Task: estimate the HSE06 result for a Sn–Sn defect pair (Sn_Hf–Sn_Hf) in monoclinic HfO2 (remark: some electrons of Sn_Hf–Sn_Hf(-4) may be the host's own; the host may rearrange around Sn_Hf–Sn_Hf(-4)).
Answer: metastable E(-3/-4) - E_VBM 4.63 eV and metastable E_CBM - E(-3/-4) 1.05 eV